DFT results

r2SCAN+rVV10 run on NiPd₂Te₆ in P3̄m1, no. 164 finished: max. eigenvalue of the ω_p tensor = 4.87 eV, in-plane averaged ω_p = 4.87 eV
r2SCAN+rVV10 run on N₃Ru₄Y₈ in P4/mmm, no. 123 finished: max. eigenvalue of the ω_p tensor = 4.86 eV, difference between the maximum and minimum plasma frequencies = 3.84 eV
r2SCAN+rVV10 run on CaInN in P4/nmm, no. 129 finished: max. eigenvalue of the ω_p tensor = 5.81 eV, difference between the maximum and minimum plasma frequencies = 4.43 eV
r2SCAN+rVV10 run on Pr2Pt2Te in R-3m finished: max. eigenvalue of the ω_p tensor = 0.60 eV, difference between the maximum and minimum plasma frequencies = 0.09 eV